Task: estimate the r²SCAN+D3(BJ) result for Mo2SSe2Te (R3m) (+2.4% biaxial strain in the (0001) plane).
Answer: volume 21.5 Å³/atom

Q: What does HSE12s give for tetragonal Y-Ta-Ga compound YTaGa (P4/nmm, No. 129)?
A: The calculated band gap is 0.00 eV.

Task: estimate the PET-MAD-S 1.6 (machine-learned potential) result for monoclinic Lu4S4TeSe (C2/m, No. 12) (lattice parameters set to Y4S4TeSe values).
Answer: lowest Γ-point phonon frequency excluding acoustic modes (imaginary reported as negative) 44.03 cm-1

Task: estimate the r2SCAN meta-GGA result for monoclinic Zr-Mo compound Zr5Mo (C2/m, No. 12) (biaxially strained by -1.2% in the (001) plane).
Answer: lowest Γ-point phonon frequency excluding acoustic modes (imaginary reported as negative) -29.28 cm-1

Task: estimate the r2SCAN meta-GGA result for tetragonal copper mercury lead sulfide (Cu2HgPbS4) (I-42m, No. 121) (under an applied pressure of 3 GPa).
Answer: volumetric change -4.097 %

Q: What does r2SCAN meta-GGA give for trigonal magnesium lead sulfide (Mg2PbS3) (P-3m1, No. 164) (biaxially strained by +2% in the (0001) plane)?
A: The strain energy is 6.330 meV/atom and the average in-plane stress (tensile positive) is 2.464 GPa.

Task: estimate the GGA-PBEsol result for monoclinic zirconium carbide (Zr3C2) (C2/m, No. 12).
Answer: volume 15.3 Å³/atom

Task: estimate the MACE-MPA-0 (machine-learned potential) result for tetragonal scandium zirconium gallium carbide (Sc2ZrGaC) (P4/mmm, No. 123).
Answer: B0 109 GPa